B7As3Sb4 (R3), -3.6% biaxial strain in (0001), no Poisson relaxation | mTASK | theoretical E_g: 1.0 eV
TiNb5Ga2C2 (Amm2), using the Zr5TiGa2C2 cell parameters | hybrid DFT (HSE06) | theoretical E_g: 0.0 eV
C10H6Tl2F4N4 (C2/m) | SCAN0 | theoretical E_g: 3.8 eV
Ni2Cu7Sn3 (P3m1), at 5 GPa | OFR2 | theoretical E_g: 0.0 eV
CsKNH5 (Cm) | DD-RSH-CAM | theoretical E_g: 5.8 eV
SrAuP (I-4m2) | hybrid DFT (HSE06) | theoretical E_g: 0.0 eV
U2NiCdSn2 (P-6m2) | hybrid DFT (HSE06) | theoretical E_g: 0.0 eV
36H-SiC, +4.5% [0001] uniaxial strain | B1WC | theoretical E_g: 2.6 eV [experimental value: unstrained SiC (3C): band gap = 2.3 eV (indirect; same value listed for 0 K and room temperature)]
Ba2SnTe3 (C2/c) | DFT (r2SCAN) | theoretical E_g: 2.0 eV
MoSi2-type Ti2Pd (I4/mmm), under +2.25% shear between [100] and [001] | PBEsol+DMFT | theoretical E_g: 0.0 eV
La3Ag3Bi4 (I-43d) | hybrid DFT (HSE06) | theoretical E_g: 0.8 eV
Mg6MnO8 (Fm-3m), +1% [001] uniaxial strain | PBE0-1/3 | theoretical E_g: 5.8 eV
Y3ScO6 (R3) | hybrid DFT (HSE06) | theoretical E_g: 6.3 eV
CuAg4Zn4 (I4/mmm) | DFT-PBEsol | theoretical E_g: 0.0 eV
MgTa2B6 (P6/mmm) | SCAN | theoretical E_g: 0.0 eV
Ta4MoRuC2N4 (Cm), under biaxial strain of +1% in the (001) plane | hybrid DFT (HSE06) | theoretical E_g: 0.0 eV
C26H12Se8 (P-1) | HSE12 | theoretical E_g: 2.4 eV
BeSe2 (Pnnm) | PBE0 | theoretical E_g: 1.9 eV
Sc2NiGaO6 (R3) | HSE12s | theoretical E_g: 0.0 eV
SeO2 (Pmc2_1) | B1WC | theoretical E_g: 5.1 eV
MgZn3STe3 (Amm2), uniaxial strain ∥ [100]: +2%, transverse dimensions constant | MS2 | theoretical E_g: 0.8 eV
Li2ZnSiS2Te2 (C2) | DFT (r2SCAN) | theoretical E_g: 2.2 eV
MgZn5S6 (C222), -3% [001] uniaxial strain | GW (G0W0 from PBEsol) | theoretical E_g: 3.4 eV
anti-CdI2-type Ti2O (P-3m1) | MS0 | theoretical E_g: 0.0 eV
Lu2BiO2 (I4/mmm), at 2.5 GPa | DFT-PBEsol | theoretical E_g: 0.0 eV [experimental value: Lu2BiO2 (ThCr2Si2 type, I4/mmm) at ambient pressure: band gap = 0 eV (a metal, no gap)]
W (I4/mmm) | hybrid DFT (HSE06) | theoretical E_g: 0.0 eV [experimental value: W (phase not stated): band gap = 0 eV (a metal, no gap)]
CaIr2Sn7 (I4/mmm) | hybrid DFT (HSE06) | theoretical E_g: 0.0 eV
TiCoCuZn (F-43m) | DFT (LDA) | theoretical E_g: 0.0 eV
Ta2W2S7Te (P3m1) | vdW-DF3-opt1 | theoretical E_g: 0.0 eV
RuAu2O5 (I4mm) | HSE06+D3(BJ) | theoretical E_g: 0.0 eV
CrS2 (Pa-3) | rev-vdW-DF2 | theoretical E_g: 0.0 eV
Ge8SiC7 (P3m1), at 0.5 GPa | GFN1-xTB (tight binding) | theoretical E_g: 0.0 eV